compound; system; theory; remark; result
hydroxylated MgO(111), with 13.1 bridging OH per nm²; reaction O-H* + ZnEt2 → O-ZnEt* + C2H6 (first ligand exchange), 0.91 nm² cell; HSE06-D3(BJ)//r2SCAN+rVV10; -; "theoretical E_LUMO − E_HOMO of the thin slab before the step (surface states counted) 3.84 eV; highest occupied level of the slab relative to the vacuum level before the reaction -4.51 eV; vacuum-aligned lowest empty level of the slab before the surface reaction -0.67 eV; theoretical electronic gap of the thin slab model with its surface states in the TS structure 2.69 eV; theoretical post-reaction bandgap of the thin slab with surface states included and any volatile product desorbed 3.79 eV; top of the slab's occupied states referenced to vacuum after the step once any gaseous product has left -5.50 eV"
Si(100)-(2×1), with one H on each dimer atom; "band of the bend of CH bonded to two C (mixed with the C-C stretch of CH bonded to two C; the 4th highest in wavenumber of 9 such; one mode per cell) at the reacting site after the step Si-H* + SiPh(OMe)3 → Si-SiPh(OMe)2* + MeOH, 1.2 nm² cell"; r2SCAN+rVV10; "not checked against measurements; the product may have lower forms"; out-of-plane IR intensity per cell 0.9 km/mol
gallium zinc oxide (amorphous, 2 Ga per 1 Zn); "Ga atom (bonded to 4 O; 3.70 Å from the defect) at an O vacancy (charge +2; the missing O was bonded to 2 Ga and 2 Zn; nearest metals Ga at 2.1 Å, Ga at 2.3 Å, Zn at 2.4 Å, Zn at 2.7 Å and Ga at 3.6 Å)"; r2SCAN; "not checked against measurements; a learned potential made the glass; without the cell's charged background, about 0.2 eV higher per unit of positive charge; with the core hole its sign may differ"; "initial-state ΔBE(Ga 1s) vs. the Ga mean in the defect-free film 0.09 eV; change in the atom's initial-state Ga 1s binding energy on introducing the defect 0.07 eV"
Hf(N(CH3)2)4(g) + N2H4(g) → Hf(N(CH3)2)3(NH2NH)(g) + HN(CH3)2(g); -; transition-state theory with Eckart tunneling on r2SCAN-D4//ωB97X-D3(BJ); "the same calculation in ωB97M-V missed its lab check on rates; overstated, as the saddle lies below the reactants"; "log10 rate constant (cm3 molecule-1 s-1, 100 °C, high-P limit) -12.5; log10 rate constant (cm3 molecule-1 s-1, 200 °C, high-P limit) -13.1; log10 rate constant (cm3 molecule-1 s-1, 300 °C, high-P limit) -13.4; log10 rate constant (cm3 molecule-1 s-1, 400 °C, high-P limit) -13.6"